Crystal; Symmetry; System; Functional; Result
HfTiMo2Si4; Pmm2; at 1.5 GPa; r2SCAN; "longest center-to-vertex distance in the Hf coordination polyhedron 3.172 Å; ΔV/V_0 -0.929 %"
HfTiVSe6; Cm; +1.5% uniaxial strain along [010]; r²SCAN+D3(BJ); "longest center-to-vertex distance in the Hf coordination polyhedron 2.659 Å; mean strain normal to the load axis -0.405 %"
monoclinic hafnium triselenide; P2₁/m; -3% (001) biaxial strain; r²SCAN+D3(BJ); "longest center-to-vertex distance in the Hf coordination polyhedron 2.803 Å; (001) out-of-plane strain 1.425 %"
orthorhombic HfRh₅; Cmmm; -; r2SCAN; longest center-to-vertex distance in the Hf coordination polyhedron 2.792 Å